DFT results

Task: estimate the PBEsol on r2SCAN geometries result for an extra Ni atom in amorphous Si3N4 (charge +1, mean over cells) (remark: not checked against measurements; a learned potential made the glass; the guest binds to a flaw of the glass in some cells; a lower path may be missing).
Answer: barrier to migrate 10 Å from its lowest site 2.14 eV

Q: What does DD-PBE0 on r2SCAN geometries give for an extra Cu atom in amorphous Hf2Si2O5N2 (charge 0, mean over cells) (remark: not checked against measurements; a learned potential made the glass; charge or spin leaves the guest in some cells)?
A: The barrier to migrate 10 Å from its lowest site is 1.50 eV.

Q: What does PBEsol on r2SCAN geometries give for Cu_i in amorphous Na2Si2O5 (charge state 0, averaged over cells) (remark: not checked against measurements; a learned potential made the glass; a lower path may be missing; charge or spin leaves the guest in some cells)?
A: The barrier to migrate 10 Å from its lowest site is 1.17 eV.

Q: What does PBEsol on r2SCAN geometries give for an interstitial Tl solute atom in organically modified silicate glass (SiCOH) with two methyl groups to every three Si (charge state +1, averaged over cells) (remark: not checked against measurements; the glass is a bond-switching model)?
A: The barrier to migrate 10 Å from its lowest site is 0.74 eV.